Calculated properties

PbBr2(100)/Si(111) junction, coincidence cell 2 by r2SCAN+rVV10 with HSE06 band edges → valence band step from Si to PbBr2 -2.25 eV, conduction band step from Si to PbBr2 0.148 eV
AlAs(110)/Mg3P2(110) junction by r2SCAN+rVV10 with HSE06 band edges → valence band step from Mg3P2 to AlAs 0.867 eV, conduction band step from Mg3P2 to AlAs 0.615 eV